First-principles data

Calculations on an O atom (neighbours In at 2.07 Å (which has 5 O), In at 2.10 Å (5 O), In at 2.12 Å (6 O), Zn at 2.19 Å (4 O)) in amorphous InZnO_x (In/Zn = 5/1) (sample 4, generated by quenching, no defect introduced, smeared by 1 eV, energy axis anchored to the peak position measured for ZnO) with r2SCAN with half a core hole (remark: such values missed their lab check; a learned potential made the glass) yield an O K-edge absorption threshold (taken at a cross-section of 0.25 Mb) of 531.67 eV, a centre of gravity of the oxygen K-edge X-ray absorption spectrum over 528–548 eV of 538.76 eV, a position of the 1st of 3 absorption peaks at the O K edge of 533.8 eV, a position of the 2nd of 3 oxygen K-edge absorption peaks of 540.2 eV and an O K-edge absorption peak energy (3rd of 3 peaks) of 544.8 eV.
Calculations on a complex of a silicon-on-gallium substitution and a gallium monovacancy in GaP (charge -1, spin 1/2, about C1 symmetry, nucleus: P with 3 Ga at 2.31 to 2.33 Å, 3.63 Å from the atom with the most spin) with r2SCAN on HSE06 geometries yield a local spin population from Voronoi analysis of 0.019 electrons.
Calculations on the cleavage of the Ge–Si bond by aqueous F⁻ in the GeH2(SiH3)-SiH3 cluster model of SiGe (direct reaction in 1 M etchant without forming an adduct, 4 extra explicit solvent waters) with PBE0-D3(BJ)/SMD//B3LYP-D4 (remark: this method missed its lab check; the change with temperature is unreliable; ωB97M-V's barriers for Ge and SiGe are far above those from measured etch rates) yield a base-10 logarithm of the per-bond Eyring rate in s⁻¹ at 80 °C and an etchant concentration of 1 mol L⁻¹ of -14.1.
With rev-vdW-DF2, we obtain for an adsorbed H atom on the Al-terminated Al3Ta(110) surface precovered with 9.3 C atoms/nm² (slab cell with a surface area of 1.4 nm²) (remark: the surface itself rearranges; the layer rearranges into a lower form than its reference; the layer has a lower arrangement that the search missed; the search may have missed a lower arrangement of the layer; may include a further rebuilding of the surface) a ΔΦ (after minus before adsorption) of -0.11 eV and a highest harmonic wavenumber of the adsorbate of 1225 cm-1.
Calculations on gaseous BH(NMe2)2 (name: bis(dimethylamino)borane) with G0W0@ωB97X-D3(BJ)//ωB97X-D3(BJ) yield an E_B of occupied level 7 (numbered from the HOMO, degenerate levels grouped) of 14.0 eV, an E_B of occupied level 8 (numbered from the HOMO, degenerate levels grouped) of 14.8 eV, an E_B of occupied level 9 (numbered from the HOMO, degenerate levels grouped) of 15.5 eV, an E_B of occupied level 10 (numbered from the HOMO, degenerate levels grouped) of 16.0 eV and an E_B of occupied level 11 (numbered from the HOMO, degenerate levels grouped) of 17.4 eV.
With HSE06 ΔSCF on r2SCAN+rVV10 geometries, we obtain for an O atom (bonded to Ru, and to Ga of the surface; one of 2 alike) of intact adsorbed RuO4 on clean GaAs(110) (adsorbed at a surface density of 0.74 × 10¹⁴ per cm²) (remark: its lab check passed, but had no case like this; partly dissociated, with a bond stretched by over 18%; a bond of the surface opens) an O 1s core-level binding energy (CLBE, from the surface's pre-adsorption vacuum level, aligned to one measured peak) of 534.37 eV.
Calculations on Ca on Al's site next to Ca on Al's site in alpha-Al2O3 (space group R-3c) (in its lowest form at each charge) with DD-r2SCAN (remark: not checked against measurements) yield a relaxation volume ΔV_rel of the -1 charge state, Fermi energy at the valence band edge of 23.5 Å^3 and a relaxation volume at charge -1, Fermi level at the bottom of the conduction band of 15.5 Å^3.
Calculations on an In atom (bonded to 7 O; 3.17 Å from the defect) at interstitial H (charge -1; as H on metal; nearest metals Ga at 1.6 Å, In at 2.1 Å, In at 2.6 Å, In at 3.2 Å and In at 3.5 Å) in amorphous InGaO_x (In/Ga = 2/1) with DFT (r2SCAN) (remark: not checked against measurements; a learned potential made the glass; usually not the lowest form at this charge; without the cell's charged background, about 0.2 eV higher per unit of positive charge; with the core hole its sign may differ) yield an initial-state In 1s core-level binding energy shift relative to the In average in the defect-free film of -0.30 eV and an In 1s binding energy shift in the initial-state approximation, relative to the same atom without the defect of -0.33 eV.